Computed values

PBE run on In in R3̄m finished: density of states within about 0.4 eV of the Fermi level = 0.464 states/eV per atom, highest zone-centre vibration of the computed cell = 122.9 cm⁻¹
PBE+D3(BJ) run on In3Al3N4As2 in P3m1 finished: density of states within about 0.4 eV of the Fermi level = 0.249 states/eV per atom
LDA run on beta-Co, NM calculation finished: density of states within about 0.4 eV of the Fermi level = 2.075 states/eV per atom, energy relative to the ferromagnetic start = 51.72 meV per Co atom
SCAN run on PdSe₂ in Pa3̄, -1% uniaxial deformation along [111] finished: density of states within about 0.4 eV of the Fermi level = 0.533 states/eV per atom